Crystal & System & Method & Wiberg bond order from Ge to the ligand's alcohol O & Wiberg bond order from Ge to the ligand's carboxyl O & Wiberg bond order from Ge to hydroxide & Wiberg bond order from Ge to water \\
\hline
water-solvated [Ge(C$_2$H$_2$O$_3$)(OH)$_2$(H$_2$O)] complex & trigonal bipyramidal, singlet, ligand bound by 1 alcohol O and 1 carboxyl O; ligand, in any protonation state: glycolate & ωB97M-V/SMD//B3LYP-D4 with no outer waters & 0.70 & 0.52 & 0.77 & 0.34 \\